{"formula": "Fe6TbGe6", "sg": "#63", "xc": "DFT (r2SCAN)", "number of 5d electrons per terbium atom in filled states": 2.6, "normalized first moment of the occupied Tb 5d projected density of states about EF [eV]": -3.51, "number of 3d electrons per iron atom in filled states": 6.8, "normalized first moment of the occupied Fe 3d projected density of states about EF [eV]": -2.92, "number of 4s electrons per germanium atom in filled states": 1.4, "normalized first moment of the occupied Ge 4s projected density of states about EF [eV]": -9.34}
{"formula": "ordered LiScAuIn0.5Al0.5", "sg": "#115", "xc": "DFT (r2SCAN)", "number of 3d electrons per scandium atom in filled states": 2.0, "mean energy of the filled scandium 3d states measured from the valence band edge [eV]": -2.00, "number of 5d electrons per gold atom in filled states": 9.5, "mean energy of the filled gold 5d states measured from the valence band edge [eV]": -5.46, "number of 5s electrons per indium atom in filled states": 1.2, "mean energy of the filled indium 5s states measured from the valence band edge [eV]": -6.21}